Computed values

When In2CS (I-42d) (+4.5% uniaxial strain along [110]) is calculated with GLLB-SC, the mean electron effective mass is 0.09 m_e. We ran rigid-ion Morse (force field) on SnCr2NiO6 (R3) (+1.5% biaxial strain in the (11-20) plane) and found that its energy relative to the unstrained cell is 4.983 meV/atom and its mean in-plane stress, positive in tension is 4.969 GPa. When Fe3LaSr2O9 (P-3m1) (+0.5% biaxial strain in the (0001) plane) is calculated with r²SCAN, the density of states within about 0.4 eV of the Fermi level is 0.218 states/eV per atom, the spin polarisation near the Fermi level is -7.85 %, the largest spin moment on one atom is 3.518 μB, the energy relative to the unstrained cell is 0.490 meV/atom and the mean in-plane stress, positive in tension is 1.652 GPa. When unstrained Fe3LaSr2O9 (phase not stated) is measured, the ordered moment is 2.8 μB (for Fe, Fe5+ site, charge-ordered state, approximate, neutron diffraction). When Ba2Ni3Sb2O2 (I4/mmm) is calculated with HSE (remark: doubtful), the largest spin moment on one atom is 0.896 μB. When Cu3Ag4Co (P3m1) (+1.5% biaxial strain in the (10-10) plane, other dimensions held) is calculated with MACE-MPA-0 (machine-learned potential), the energy relative to the unstrained cell is 4.577 meV/atom and the mean in-plane stress, positive in tension is 3.100 GPa. We ran r²SCAN on Ir6ZrHfB (F-43m) (+3% biaxial strain in the (001) plane, other dimensions held) and found that its mean distance to the nearest neighbour is 2.288 Å, its shortest distance from Hf to its first shell of neighbours is 2.896 Å and its longest distance from Hf to its first shell of neighbours is 2.939 Å. When K5H4Br (R-3m) is calculated with LDA (remark: doubtful), the hole mass (harmonic mean over directions) is 1.224 m_e. When SrCaZr2O6 (P4/mmm) is calculated with HSE, the calculated band gap is 4.9 eV. We ran rVV10 on V5CrFe4 (P4/mmm) (remark: doubtful) and found that its elastic constant C33 is 308.1 GPa, its elastic constant C44 is 76.02 GPa, its magnetocrystalline anisotropy (positive for an easy axis) is 0.000 meV/atom, its magnetocrystalline anisotropy per volume (positive for an easy axis) is -0.005 MJ/m³, its orbital moment of the most magnetic element is 0.016 μB and its Poisson's ratio (Hill average) is 0.341. We ran GGA-PBEsol on InNi4La2Si3 (P-4m2) and found that its volume is 17 Å³/atom. When Mo3WS6Se2 (Imm2) is calculated with GFN1-xTB (tight binding) (remark: doubtful: it relaxed to a cell whose proportions differ from the given one's by over 8%), the hole mass (harmonic mean over directions) is 1.221 m_e. When Mg3CdPbO6 (R3m) is calculated with r2SCAN+D3(BJ), the calculated band gap is 0.0 eV. When cadmium diphosphide (Pna2_1) (at 3 GPa) is calculated with r²SCAN, the mean electron effective mass is 0.49 m_e. When Cu4Fe3 (R3) (on the lattice of Fe3Ni4) is calculated with HSE, the net magnetic moment is 1.3 μB/atom. When GaBN2 (P-6m2) (at 1 GPa) is calculated with r2SCAN+D4 (remark: doubtful), the hole mass (harmonic mean over directions) is 0.512 m_e. When GaNa2BO4 (I-4) is calculated with LDA, the hole mass (harmonic mean over directions) is 2.809 m_e.